Crystal	Space group	Method	RI (long-wavelength limit)	Optical dielectric constant	Index of refraction at 589 nm	Birefringence in the long-wavelength limit	Birefringence Δn at 589 nm	Lowest photon energy with direct absorption coefficient α_dir ≥ 1 μm⁻¹ [eV]
RbKCdSn	Amm2, no. 38	r2SCAN shifted to the HSE06 gap	3.30	10.9	4.02	0.755	2.473	0.74